r2SCAN predicts that V3ON (10-11) [R-3] has a work function φ of 3.3 eV.
r2SCAN predicts that beta′-Mg9Si5 (20-23) has a work function φ of 4.0 eV.
PBEsol gives Ca2Ir2In (001) [Immm] a work function φ of 2.1 eV.
r2SCAN gives RhGa6 (010) [C2/c] a work function φ of 4.5 eV.
r2SCAN gives Hf2Ta6MoSn3 (110) [Cccm] a work function φ of 4.1 eV.
r2SCAN gives Ru3OsSi4 (11-20) [R-3m] a work function φ of 5.0 eV.
r2SCAN predicts that TaW2B (118) [I4_1/amd] has a work function φ of 4.2 eV.
r2SCAN predicts that CaMnB4 (131) [Cmmm] has a work function φ of 3.7 eV.
r²SCAN+rVV10 gives Sc2NiCu (331) [Fm-3m] (without spin polarization) a work function φ of 3.5 eV.
r2SCAN predicts that the (001) surface of YReCo [Imma] has a work function φ of 3.4 eV.
r²SCAN+rVV10 gives Cu3Sn2Sb (21-30) [P6_3/mmc] a work function φ of 4.4 eV.
r2SCAN gives TaW (151) [Cmmm] a work function φ of 4.5 eV.
r2SCAN predicts that PbSc3Te6 (0001) [R-3] has a work function φ of 4.9 eV.
r2SCAN predicts that TaZn3 (221) [Pm-3m] has a work function φ of 4.2 eV.
r2SCAN predicts that Li2NiPt3 (10-11) [P-62m] has a work function φ of 3.9 eV.
r2SCAN gives Sc2SiBSe (11-24) [P6_3/mmc] a work function φ of 3.5 eV.